HSE06 on r2SCAN geometries run on non-crystalline InGaZnO4, Ga atom (bonded to 4 O at 1.82 to 1.89 Å), defect-free quenched configuration #4 (remark: such values missed their lab check; a learned potential made the glass) finished: ⁷¹Ga quadrupolar coupling constant C_Q = -12.9 MHz